First-principles data

Compound; Space group; Case; Functional; Theoretical gap between filled and empty levels [eV]
Ga₄Al₂As₅Sb; P3m1, No. 156; Te_As defect (site 2 of 5), substitution level 1/15; GGA-PBEsol; 0.000